DFT results

[LDA] Cu2C3S3 (P-1), Re substituting for S (site 1 of 3), 1 in 12 (remark: doubtful: it includes the strain energy of another functional's geometry): ΔE_sub = 4.04 eV
[PBEsol] molybdenum iron boride (P4/mbm), substitutional Ga impurity at the B site (GaB), sublattice concentration 1/12: density of states within about 0.4 eV of the Fermi energy = 0.575 states/eV per atom, spin polarisation in the vicinity of the Fermi level = -22.36 %, net μ_spin per cell = 10.77 μB, largest atomic spin magnetic moment = 1.716 μB
[PBEsol] MnSrF6 (R-3m), (11-20) surface plane, 3.6 Å thick: largest atomic spin magnetic moment = 2.491 μB
[r²SCAN] Zn3CuNb2 (P6_3/mmc), (10-10) surface plane, 8.7 Å thick: ⟨d_NN⟩ = 2.529 Å, separation of the film's two opposite outermost atomic planes = 7.488 Å, minimum interatomic distance = 2.436 Å
[r²SCAN] Sc3Rh2Ag (P4/mmm), (110) surface, 6.8 Å film: ⟨d_NN⟩ = 2.721 Å, separation of the film's two opposite outermost atomic planes = 4.629 Å, minimum interatomic distance = 2.582 Å
[BEEF-vdW] ZnRhScMg (F-43m), (110) surface plane, 11.3 Å thick (remark: doubtful: it includes the strain energy of another functional's geometry): surface energy γ = 1.22 J/m^2
[SevenNet-0 (machine-learned potential)] silver zinc phosphate (I-4), (100) surface plane, 10.2 Å thick: surface energy γ = 0.48 J/m^2
[HSE06+D3(BJ)] SnZrHf2Se8 (P2/m), substitutional As impurity at the Se site (AsSe) (site 3 of 4), sublattice concentration 1/16 (remark: doubtful: it includes the strain energy of another functional's geometry): ΔE_sub = 2.00 eV
[TM] WAs2 (C2/m), Li substituting for W, 1 in 12 (remark: doubtful: it includes the strain energy of another functional's geometry): ΔE_sub = -0.34 eV
[DD-r2SCANH] GaIn3Cu4O8 (P2/m): calculated largest gap near E_F = 2.273 eV, calculated E_gap (HOMO-LUMO) = 2.273 eV
[OFR2] Sr3Mg2Cd2La (I4mm) (remark: doubtful: it includes the strain energy of another functional's geometry): alloy formation enthalpy from the P4/mmm parent compounds Sr3Mg4La and Sr3Cd4La = 11.44 meV per atom
[rVV10] InS2 (C2/m): calculated band-gap energy = 0.41 eV